DFT-r2SCAN predicts that Heusler Pd2ZrAl (Fm-3m) has a density of 8.30 g/cc, an energy above the convex hull of competing phases of 27 meV/atom, a cohesive energy Ec of 5.20 eV/atom and a total density of states (TDOS) at EF of 0.64 per eV per atom.
DFT-r2SCAN predicts that K3AlF6 (Fm-3m) has a volume per atom of 15.6 Å³/atom.